Ti2N2O in Cc (-1.2% biaxial strain in the (001) plane) was studied in PET-OMat-S (machine-learned potential), where its strain energy equals 4.332 meV atom⁻¹ and its average of the two in-plane principal stresses (tension taken as positive) equals -5.565 GPa. AgNi2Al in P3m1 (-1.2% equibiaxial strain in (10-10)) was studied in EAM (force field), where its strain energy equals 2.092 meV atom⁻¹ and its average of the two in-plane principal stresses (tension taken as positive) equals -1.998 GPa. Within PBEsol, ordered In0.6Al0.4As in R3m (+1% equibiaxial strain in (0001)) is found to have a strain energy of 2.006 meV atom⁻¹ and an average of the two in-plane principal stresses (tension taken as positive) of 1.232 GPa. Within MACE-MPA-0 (machine-learned potential), alpha-manganese telluride (ε_[1-100] = -0.5%, uniaxial) is found to have a strain energy of 0.082 meV atom⁻¹ and a σ (uniaxial, tension positive) of -0.225 GPa. WMoS2Se2 in P3m1 (-1.2% equibiaxial strain in (0001)) was studied in LDA (VWN) (remark: doubtful: it includes the strain energy of another functional's geometry), where its strain energy equals -2.108 meV atom⁻¹. Within GFN1-xTB (tight binding), ordered Ge0.375Si0.625 in Cm (ε_[100] = -0.75%, uniaxial) is found to have a strain energy of 0.511 meV atom⁻¹ and a σ (uniaxial, tension positive) of -0.956 GPa. Al3PAs2 in I-4m2 (ε_[001] = +2.4%, uniaxial) was studied in GFN1-xTB (tight binding), where its strain energy equals 2.221 meV atom⁻¹ and its σ (uniaxial, tension positive) equals 1.435 GPa. Within PET-OMat-S (machine-learned potential), TiFeO4 in C222 (ε_[110] = -1.5%, uniaxial) is found to have a strain energy of 1.062 meV atom⁻¹ and a σ (uniaxial, tension positive) of -1.912 GPa. Within PET-OMAD-S (machine-learned potential), Sn2Ge3Se5 in C2/m (-1% biaxial strain in the (001) plane) is found to have a strain energy of 1.447 meV atom⁻¹ and an average of the two in-plane principal stresses (tension taken as positive) of -0.955 GPa. TaNb6N7 in P-6m2 (-1.2% equibiaxial strain in (0001)) was studied in PBE, where its strain energy equals 7.505 meV atom⁻¹ and its average of the two in-plane principal stresses (tension taken as positive) equals -9.119 GPa. Within SevenNet-0+D3(BJ) (machine-learned potential), NaTa3O8 in Pmmn (ε_[010] = -1.2%, uniaxial) is found to have a strain energy of 0.740 meV atom⁻¹ and a σ (uniaxial, tension positive) of -1.381 GPa. Within PBE+D3(BJ), rock-salt AgCl in Fm-3m (+1.6% biaxial strain in the (111) plane) is found to have a strain energy of 0.673 meV atom⁻¹ and an average of the two in-plane principal stresses (tension taken as positive) of 0.311 GPa. Within PET-OMat-S (machine-learned potential), IrCoSi2 in P21 (ε_[100] = +2%, uniaxial) is found to have a strain energy of 2.380 meV atom⁻¹ and a σ (uniaxial, tension positive) of 2.962 GPa. Ga3Al2Sb5 in R3m (+3% uniaxial strain along [1-100]) was studied in PBEsol, where its strain energy equals 6.135 meV atom⁻¹ and its σ (uniaxial, tension positive) equals 2.306 GPa. Within PBE, GeSiN2O in Cm (+3% uniaxial strain along [010], other dimensions held) (remark: doubtful) is found to have a strain energy of 8.739 meV atom⁻¹. Within PBEsol, TiVO4 in P-421m (-1.5% equibiaxial strain in (100)) (remark: doubtful) is found to have a strain energy of 4.317 meV atom⁻¹. Within r²SCAN+D3(BJ), K2NaCl3 in P-3m1 (+2.4% equibiaxial strain in (0001)) is found to have a strain energy of 2.446 meV atom⁻¹ and an average of the two in-plane principal stresses (tension taken as positive) of 0.724 GPa. Cs2Au2I3Cl3 in Fmm2 (ε_[001] = -1.2%, uniaxial) was studied in PBE (remark: doubtful), where its strain energy equals 0.316 meV atom⁻¹. Sc4In3N7 in R-3m (+2% equibiaxial strain in (0001)) was studied in PET-OMAD-S (machine-learned potential), where its strain energy equals 11.87 meV atom⁻¹ and its average of the two in-plane principal stresses (tension taken as positive) equals 7.838 GPa. Within AM05, sulfur in Pm-3m (uniaxial ε_[111] = +1.5%, ε⊥ = 0) (remark: doubtful: the k-mesh, or the interpolation on it, may be too coarse) is found to have a strain energy of 0.700 meV atom⁻¹ and a σ (uniaxial, tension positive) of 1.216 GPa. Ba2TiSnO6 in P4/mmm (-2% equibiaxial strain in (001)) was studied in PBE, where its strain energy equals 11.12 meV atom⁻¹ and its average of the two in-plane principal stresses (tension taken as positive) equals -6.569 GPa. bismuth sulfide in R-3m (ε_[11-20] = +1%, uniaxial) was studied in PBEsol+D3(BJ), where its strain energy equals 0.539 meV atom⁻¹ and its σ (uniaxial, tension positive) equals 0.706 GPa. HfZr2TiO8 in C222 (+1% equibiaxial strain in (001)) was studied in PBEsol, where its strain energy equals 1.371 meV atom⁻¹ and its average of the two in-plane principal stresses (tension taken as positive) equals 1.810 GPa. Within MACE-MPA-0 (machine-learned potential), a sheet of CrNbTe4 (+2% biaxial strain in its plane) is found to have a strain energy of 4.237 meV atom⁻¹ and an average in-plane stress (tensile positive) of 0.803 N/m. Within SevenNet-0 (machine-learned potential), AgCuAl2 in P-6m2 (+1% equibiaxial strain in (10-10)) is found to have a strain energy of 0.904 meV atom⁻¹ and an average of the two in-plane principal stresses (tension taken as positive) of 0.934 GPa. A sheet of CuSnO2 (+2.25% biaxial strain in its plane) was studied in PBEsol, where its strain energy equals 11.38 meV atom⁻¹ and its average in-plane stress (tensile positive) equals 2.270 N/m. Within PBE, corundum-type indium oxide ((0001) in-plane biaxial strain of +2%, no out-of-plane cell relaxation) is found to have a strain energy of 11.58 meV atom⁻¹ and an average of the two in-plane principal stresses (tension taken as positive) of 7.057 GPa. ordered WS1.25Se0.75 in Cm (+3% equibiaxial strain in (100)) was studied in PBE+D3(BJ), where its strain energy equals 26.15 meV atom⁻¹ and its average of the two in-plane principal stresses (tension taken as positive) equals 7.375 GPa. zinc-blende gallium arsenide (-1% equibiaxial strain in (001)) was studied in GFN1-xTB (tight binding), where its strain energy equals 1.267 meV atom⁻¹ and its average of the two in-plane principal stresses (tension taken as positive) equals -0.865 GPa. PZT 50/50 in I4mm (-1.6% equibiaxial strain in (001)) was studied in PET-MAD-S 1.6 (machine-learned potential), where its strain energy equals 4.113 meV atom⁻¹ and its average of the two in-plane principal stresses (tension taken as positive) equals -2.648 GPa. CdSnS3 in R32 (applied [0001]–[11-20] shear of +3%) was studied in PBEsol, where its strain energy equals 1.130 meV atom⁻¹ and its shear stress τ equals 0.543 GPa. Within PBE+D3, ordered Mg0.25Cd0.75Te in P3m1 (ε_[11-20] = +3%, uniaxial) is found to have a strain energy of 3.020 meV atom⁻¹ and a σ (uniaxial, tension positive) of 0.789 GPa.